Calculated properties

When the solution-phase reaction H$_2$O + SiH(OH)(GeH$_3$)$_2$ → Si(OH)$_2$(GeH$_3$)$_2$ + H$_2$ (solvent: water) (non-ionized species at 1 mol·L⁻¹ in pure water, solvent not modeled explicitly) is calculated with r2SCAN-D4/SMD//B3LYP-D4 (remark: checked against only a few measurements), the ΔG at 25 °C is -79.2 kJ mol⁻¹.

We ran LC-ωPBE-D3(BJ)/SMD//B3LYP-D4 on the aqueous reaction CH3C(O)OOH + H13FSi9 (SMILES F[Si]12[SiH2][SiH]3[SiH2][SiH]([SiH2][SiH]1[SiH2]3)[SiH2]2) → CH3COOH + H13FOSi9 (SMILES F[Si]12O[SiH2][SiH]3[SiH2][SiH]([SiH2][SiH]1[SiH2]3)[SiH2]2) (undissociated molecules at 1 mol/L in pure water, no explicit solvent) (remark: checked against only a few measurements) and found that its ΔG at 25 °C is -503.0 kJ mol⁻¹.

We ran DLPNO-CCSD(T)/CBS//B3LYP-D4 plus ωB97M-V/SMD solvation on the solution-phase reaction SiF$_3$(GeH$_3$) + H$_2$O$_2$ → SiF$_3$(OGeH$_3$) + H$_2$O (solvent: water) (non-ionized species at 1 mol·L⁻¹ in pure water, solvent not modeled explicitly) (remark: checked against only a few measurements) and found that its ΔG at 25 °C is -478.6 kJ mol⁻¹.

We ran r2SCAN-D4/SMD//B3LYP-D4 on the solution-phase reaction H$_2$O$_2$ + InCl$_2$(AsH$_2$)(H$_2$O) → H$_2$O + InCl$_2$(OAsH$_2$)(H$_2$O) (solvent: water) (non-ionized species at 1 mol·L⁻¹ in pure water, solvent not modeled explicitly) (remark: checked against only a few measurements) and found that its ΔG at 25 °C is -247.5 kJ mol⁻¹.

When the solution-phase reaction H$_2$O + InCl$_2$(PH$_2$)(H$_2$O) → PH$_3$ + InCl$_2$(OH)(H$_2$O) (solvent: water) (non-ionized species at 1 mol·L⁻¹ in pure water, solvent not modeled explicitly) is calculated with r2SCAN-D4/SMD//B3LYP-D4 (remark: checked against only a few measurements), the ΔG at 25 °C is 32.6 kJ mol⁻¹.

We ran LC-ωPBE-D3(BJ)/SMD//B3LYP-D4 on the process HF + Ti(OH)$_3$(NHTi(OH)$_3$) → Ti(OH)$_3$(NH$_2$) + TiF(OH)$_3$ in the aqueous phase (non-ionized species at 1 mol·L⁻¹ in pure water, solvent not modeled explicitly) (remark: checked against only a few measurements; the continuum hydrates HF too weakly) and found that its ΔG at 25 °C is -125.2 kJ mol⁻¹.

When the aqueous reaction H2O2 + Al(OH)2(OAlF(OH)(H2O))(H2O) → AlF(OH)(OOH)(H2O) + Al(OH)3(H2O) (undissociated molecules at 1 mol/L in pure water, no explicit solvent) is calculated with ωB97M-V/C-PCM//B3LYP-D4 (remark: checked against only a few measurements), the ΔG at 25 °C is 63.0 kJ mol⁻¹.

When the aqueous-phase reaction of Hf(OH)$_3$(OHf(OH)$_3$) with H$_2$O to give two molecules of Hf(OH)$_4$ (non-ionized species at 1 mol·L⁻¹ in pure water, solvent not modeled explicitly) is calculated with r2SCAN-D4/SMD//B3LYP-D4 (remark: checked against only a few measurements), the ΔG at 25 °C is 6.4 kJ mol⁻¹.

When the solution-phase reaction SiF(OSiH$_3$)$_3$ + NH$_3$ → SiF(NH$_2$)(OSiH$_3$)$_2$ + SiH$_3$(OH) (solvent: water) (non-ionized species at 1 mol·L⁻¹ in pure water, solvent not modeled explicitly) is calculated with PBE0-D3(BJ)/SMD//B3LYP-D4 (remark: checked against only a few measurements), the ΔG at 25 °C is 41.8 kJ mol⁻¹.

We ran PBE0-D3(BJ)/SMD//B3LYP-D4 on the aqueous reaction HF + SiH(OSiH3)3 → SiF(OSiH3)3 + H2 (undissociated molecules at 1 mol/L in pure water, no explicit solvent) (remark: checked against only a few measurements; the continuum hydrates HF too weakly) and found that its ΔG at 25 °C is -108.8 kJ mol⁻¹.

We ran PBE0-D3(BJ)/SMD//B3LYP-D4 on the solution-phase reaction Si(OH)$_3$(OCH$_2$CH$_3$) + HF → CH$_3$CH$_2$OH + SiF(OH)$_3$ (solvent: water) (non-ionized species at 1 mol·L⁻¹ in pure water, solvent not modeled explicitly) (remark: checked against only a few measurements; the continuum hydrates HF too weakly) and found that its ΔG at 25 °C is -43.2 kJ mol⁻¹.

When the aqueous reaction HF + Si(OH)3(OSiF3) → SiF4 + Si(OH)4 (undissociated molecules at 1 mol/L in pure water, no explicit solvent) is calculated with PBE0-D3(BJ)/SMD//B3LYP-D4 (remark: checked against only a few measurements; the continuum hydrates HF too weakly), the ΔG at 25 °C is -11.0 kJ mol⁻¹.

When the aqueous reaction H2O + Sn(OH)3(OGa(OH)2(H2O)) → Ga(OH)3(H2O) + Sn(OH)4 (undissociated molecules at 1 mol/L in pure water, no explicit solvent) is calculated with r2SCAN-D4/SMD//B3LYP-D4 (remark: checked against only a few measurements), the ΔG at 25 °C is 1.3 kJ mol⁻¹.

When the aqueous reaction HF + SiF2(SiH3)2 → SiF3(SiH3) + SiH4 (undissociated molecules at 1 mol/L in pure water, no explicit solvent) is calculated with LC-ωPBE-D3(BJ)/SMD//B3LYP-D4 (remark: checked against only a few measurements; the continuum hydrates HF too weakly), the ΔG at 25 °C is -142.3 kJ mol⁻¹.

When the solution-phase reaction CH$_3$C(O)OOH + Si(OH)(PH$_2$)(SiH$_3$)$_2$ → CH$_3$COOH + Si(OH)(PH$_2$)(SiH$_3$)(OSiH$_3$) (solvent: water) (non-ionized species at 1 mol·L⁻¹ in pure water, solvent not modeled explicitly) is calculated with ωB97M-V/C-PCM//B3LYP-D4 (remark: checked against only a few measurements), the ΔG at 25 °C is -528.8 kJ mol⁻¹.

When the reaction H2O2 + Ge(OH)3(OGeF(OH)2) → GeF(OH)2(OOH) + Ge(OH)4 in aqueous solution (un-ionized molecules at 1 M in pure water, without explicit solvation) is calculated with ωB97M-V/SMD//B3LYP-D4 (remark: checked against only a few measurements), the ΔG at 25 °C is 18.6 kJ mol⁻¹ and the electronic reaction energy is 26.9 kJ mol⁻¹.